Experiment gives unstrained SrCl2 (Fm-3m) a band gap of 7.5 eV. At the TASK level, fluorite-type SrCl2 in Fm-3m (+0.5% biaxial strain in the (110) plane) shows a calculated band gap E$_g$ of 7.8 eV.